{"compound": "H_i near the a-La2O3/a-HfO2 interface", "system": "distance to interface 1 = 0.1 Å, in a-La2O3, CN(O) = 1 at q = +1, CN(Hf) = 1 and CN(La) = 2 at q = -1", "method": "DFT-r2SCAN", "remark": "one site in one model; shallow levels aren't counted", "preferred charge state for a Fermi level at the valence band top of amorphous La2O3 [e]": 1, "q(E_F = E_CBM), a-La2O3 [e]": -1}
{"compound": "β-Si3N4(10-10) with 4.5 NH2 and 4.5 NH per nm²", "system": "band of the Si-N stretch of NH bonded to Hf and Si (one mode per cell) at the reacting site after the step N-H* + Hf(NMe2)4 → N-Hf(NMe2)3* + HNMe2, 1.3 nm² cell", "method": "DFT-PBEsol", "remark": "not checked against measurements; the product may have lower forms", "out-of-plane IR intensity per cell [km/mol]": 96}
{"compound": "an As dangling bond (backed by one Al, one Ga and one In) near the interface of Al2O3 on As-terminated In0.5Ga0.5As(001)", "system": "1.1 Å into the In0.5Ga0.5As from interface 1, the upper As-terminated (001) face of In0.5Ga0.5As against Al2O3, total charge 0, reaction: among the atoms of As-H + HF, a step that breaks As-H, Al-O and F-H and forms As-As, O-Al, O-Al, Al-O, Al-O and H-H", "method": "RPBE", "remark": "one path at one site in one model; an end point may not be fully relaxed; may include a change elsewhere in the stack; not checked against measurements", "energy of the initial state with respect to a lone neutral passivated site and a free HF molecule [eV]": 0.92, "ΔE of the final state (reference: passivated site alone at q = 0 and free HF) [eV]": -0.69}
{"compound": "cubic MgO", "space_group": "Fm-3m, no. 225", "system": "defect pair of a titanium substitutional on magnesium and hydrogen in an interstitial position, charge 0, spin 1/2, about Cs symmetry, nucleus: Ti with 1 H at 1.62 Å and 6 O at 2.15 to 2.18 Å, part of the defect and with the most spin", "method": "PBEsol on HSE06 geometries", "local spin population from Voronoi analysis [electrons]": 0.842}
{"compound": "pristine Co(0001) slab", "system": "band of the C-H stretch of CH bonded to two C and two Co (one mode per cell) at the reacting site after the step aniline → NHPh* + H* (aniline dissociates at a bond to H), cell area 0.8 nm²", "method": "DFT-PBEsol", "remark": "the product may have lower forms", "average length of the stretching bonds [Å]": 1.118}
{"compound": "tetragonal AlTi", "space_group": "P4/mmm, no. 123", "system": "argon interstitial migration, 2D migration within the (001) plane, highest saddle point, Ar with 3 Al + 3 Ti neighbours, host Al relaxed off-site", "method": "DFT-r2SCAN", "remark": "run without spin, though r2SCAN would give the crystal moments; rough, from a coarse k-mesh", "relaxation volume [Å3]": 27.7}
{"compound": "TiSi2", "space_group": "Cmcm", "system": "dissolved Fe, rich limits set by the pure elements or spontaneous vacancies, ignoring other compounds", "method": "DFT-r2SCAN", "remark": "this method missed its lab check; this route is in doubt", "equilibrium activation energy Q for diffusion via Ti vacancies in the Ti-rich limit, measured from its lowest-energy site [eV]": 9.65, "equilibrium activation energy Q for diffusion via Ti vacancies in the Si-rich limit, measured from its lowest-energy site [eV]": 6.18}
{"compound": "gas-phase ion-pair formation e⁻ + Sc(NH2)(NEtMe)2 → Sc(NEtMe)2⁺ (rearranged) + NH2⁻ + e⁻", "method": "B2GP-PLYP-D3(BJ)//ωB97X-D3(BJ)", "remark": "not checked against measurements", "0 K thermochemical limit for the reaction [eV]": 8.47}
{"compound": "CH3OH* → CH3O* + H* on Ru(0001) precovered with 9.8 CO/nm²", "system": "surface cell area 1.02 nm²", "method": "harmonic transition-state theory on rev-vdW-DF2", "remark": "this method missed its lab check on clean surfaces' barriers; the barrier may be too high, as the path starts above the reactants' lowest state; any barrier to entering the layer is left out", "log10(s_r) at 300 °C, with s_r the reactive sticking coefficient without blocking by the layer": -3.4}
{"compound": "amorphous InGaO_x (In/Ga = 3/1)", "system": "pristine structure from quench run 5", "method": "r2SCAN ΔSCF", "remark": "such values missed their lab check; a learned potential made the glass", "change in the mean O 1s − In 3d binding energy difference relative to crystalline In2O3 [eV]": -0.01, "average O 1s − Ga 2p core-level binding energy difference minus that of crystalline β-Ga2O3 [eV]": -0.41}
{"compound": "freestanding (001)-oriented HfO2 thin film 6 cation layers thick, cut from the ferroelectric orthorhombic Pca2_1 phase", "system": "polar axis: c, cell area: 26 Å², H2O uptake: 2 per face per cell, face labels: as-cut polarization", "method": "PBEsol on r2SCAN+rVV10 geometries", "remark": "not checked against measurements; the film left that phase as it relaxed, and what it became depends on the search", "surface excess energy per unit area relative to the parent crystal and gaseous H2O at 0 K, averaged over both sides [J/m²]": -0.234, "formation energy relative to monoclinic P21/c bulk and gas-phase H2O at 0 K [meV per cation]": -3.7}
{"compound": "amorphous Ta3N5 with one added Ir atom", "system": "charge +2, Fermi level at the gap centre, ⟨lowest-energy site⟩ averaged over the simulation cells", "method": "PBEsol on r2SCAN geometries", "remark": "not checked against measurements; a learned potential made the glass; charge or spin leaves the guest in some cells", "heat of solution relative to bulk Ir [eV]": -0.06, "E_sol (ref. free Ir atom) [eV]": -8.44}